Calculated properties

With PBEsol, we obtain for ordered La4Ge2.5Sn0.5 (I-4, #82) a density of states N(E) averaged over approximately EF ± 0.4 eV of 0.622 states/eV per atom.
With r2SCAN, we obtain for a (010)-oriented Na2Cu2CrTe4 surface (C2/m, #12) (7.9 Å film) a work function Φ of 4.4 eV.
With r2SCAN, we obtain for Ru2SbAsS2 (P21, #4) a volume per atom of 18 A^3/atom.
Calculations on the neutral V_Te defect in ordered SnS1.5Te0.5 (P3m1, #156) (24-atom cell, from the pure elements) with SevenNet-0 (machine-learned potential) (remark: doubtful: it includes the strain energy of another functional's geometry) yield a formation enthalpy of -0.1 eV.
With HSE06, we obtain for Au2FeCoF12 (P-1, #2) a calculated electronic band gap of 2.5 eV.
Calculations on VMo3Ga2C2 (P3m1, #156) with PET-MAD-S 1.6 (machine-learned potential) yield a formation enthalpy of -0.3 eV per atom.
With PBEsol, we obtain for a (010)-oriented TiWNi2Si2 surface (P21/m, #11) (7.2 Å film) a work function Φ of 4.7 eV.
With HSE06, we obtain for MnSb2 (Pa-3, #205) (remark: doubtful: it includes the strain energy of another functional's geometry) a formation enthalpy of 0.0 eV per atom.
Calculations on the neutral P_Pd defect (4-fold site) in La2Pd3AuP4 (P-4m2, #115) (40-atom cell) with PBEsol yield a density of states N(E) averaged over approximately EF ± 0.4 eV of 0.370 states/eV per atom.
With PBEsol, we obtain for Ta3Ti2VC6 (P-1, #2) a density of states N(E) averaged over approximately EF ± 0.4 eV of 0.352 states/eV per atom.
With LDA, we obtain for a (001)-oriented Ti2Ni3 surface (Cmcm, #63) (8.5 Å film) (remark: doubtful: it includes the strain energy of another functional's geometry) a surface energy of 2.5 J/m^2.
Calculations on a (101)-oriented Ti5WCo4 surface (P4/mmm, #123) (11.8 Å film) with vdW-DF yield a work function Φ of 3.5 eV.
With PET-OMat-S (machine-learned potential), we obtain for YZrPSe (R3m, #160) an elastic stiffness constant C44 of 69.35 GPa, an isotropic Poisson ratio (VRH) of 0.257, a longitudinal sound speed in the polycrystalline material of 5.428 km/s, a shear sound speed (polycrystalline) of 3.105 km/s and a θD from elastic constants of 369.4 K.
With r2SCAN, we obtain for a (010)-oriented Zr2Ru3PdSi3 surface (Amm2, #38) (16.3 Å film) a surface energy of 2.4 J/m^2.
Calculations on a (110)-oriented Nb2CN surface (Cmc21, #36) (8.2 Å film) with HSE12s yield a work function Φ of 2.8 eV.
Calculations on Co3Pt2Cu7 (P2/m, #10) with MACE-MPA-0 (machine-learned potential) yield a volume per atom of 12 A^3/atom.
Calculations on CdSn4Se5 (I4/mmm, #139) with r2SCAN yield a density of states N(E) averaged over approximately EF ± 0.2 eV of 0.032 states/eV per atom.
Calculations on a (010)-oriented NbWMo4 surface (Cmm2, #35) (8.9 Å film) with HSE06 yield a calculated electronic band gap of 0.0 eV.
With r2SCAN+rVV10, we obtain for As substituting for P in Cd3PCl3 (Pm) (1 in 4) a substitution energy of 0.0 eV.
With PBEsol, we obtain for a (110)-oriented MnAgAl2 surface (P4/mmm, #123) (3.9 Å film) a spin polarisation in the vicinity of the Fermi level of -24.42 % and a largest on-site spin moment of 3.067 μ_B.
With PBEsol, we obtain for NaCrF6 (Fm-3m, #225) a bulk elastic modulus of 21 GPa.
Calculations on Cu3AuLi16 (I4/m) with HSE06 yield a density of states N(E) averaged over approximately EF ± 0.4 eV of 0.327 states/eV per atom.
Calculations on the Cd_Co defect in fluorite-type CoSi2 (Fm-3m, #225) (1 in 16) with r2SCAN yield an a of 5.363 angstrom, an avg. dopant–NN distance (8 neighbors) of 2.596 angstrom and a per-atom volume change ΔV/V0 of 2.756 %.
Calculations on Sb substituting for Se in a sheet of Ga2SeS (1 in 8) with PBEsol yield an E_vac − E_CBM of 5.5 eV.
As measured, undoped ZnS (sphalerite, F-43m) has a band gap of 3.6 eV (at Γ). Calculations on the Au_Zn defect in cubic ZnS (6.25% Au) with PBEsol+D3(BJ) yield a calculated maximum bandgap in the neighbourhood of the Fermi energy of 1.579 eV and a calculated energy gap between occupied and unoccupied states of 0.000 eV.
With rVV10, we obtain for a neutral Rb vacancy in Rb2Ag2ZrSe2Te2 (C2) (36-atom cell, from the pure elements) (remark: doubtful: it includes the strain energy of another functional's geometry) a formation enthalpy of 2.9 eV.
Calculations on the Te_Se defect (site 2 of 7) in Hf2Zr2SSe7 (P3m1, #156) (1 in 28) with rVV10 yield a substitution energy of 0.8 eV.
Calculations on the Ga_Al defect (13-fold site) in Ti6Pt7Al16 (Fm-3m, #225) (1 in 16) with mBEEF yield a density of states N(E) averaged over approximately EF ± 0.4 eV of 0.294 states/eV per atom.
Calculations on the Al_As defect in Pt5ZnAs (P4/mmm, #123) (1 in 4) with MACE-MPA-0 (machine-learned potential) yield a substitution energy of -1.3 eV.
Calculations on SrBiO3 (R3) with DD-RSH-CAM yield a calculated electronic band gap of 3.5 eV.
With PBEsol, we obtain for Sc4InGaON5 (Cm, #8) (far pair) an energy of the pair relative to the two isolated defects of 0.213 eV.
Calculations on the Li_Sn defect in Cu3Au-type Pt3Sn (1 in 8) with optPBE-vdW yield a density of states N(E) averaged over approximately EF ± 0.4 eV of 0.487 states/eV per atom.